Simulation summary

Within CCSD(T)//ωB97X-D3(BJ), the gas-phase ligand exchange WBr5 + GeH4 → WHBr4 + GeH3Br (remark: not checked against measurements; strong spin-orbit coupling is left out) is found to have a Δ$_{r}$H(298 K) of 8.4 kJ mol⁻¹. Within ωB97M-V//ωB97X-D3(BJ), the gas-phase reaction Rh(CH$_{2}$CHCH$_{2}$)(CO)$_{2}$ + CH$_{3}$CH$_{2}$OH → Rh(CH$_{3}$CH$_{2}$O)(CO)$_{2}$ + CH$_{3}$CHCH$_{2}$ (remark: this method missed its lab check on transition metals' reaction enthalpies) is found to have a Δ$_{r}$H(298 K) of 80.5 kJ mol⁻¹, a molar Gibbs energy change on reaction at 100 °C and a pressure of 1 bar of 76.2 kJ mol⁻¹, a molar Gibbs energy change on reaction at 200 °C and a pressure of 1 bar of 75.2 kJ mol⁻¹, a molar Gibbs energy change on reaction at 300 °C and a pressure of 1 bar of 74.3 kJ mol⁻¹ and a molar Gibbs energy change on reaction at 400 °C and a pressure of 1 bar of 73.4 kJ mol⁻¹.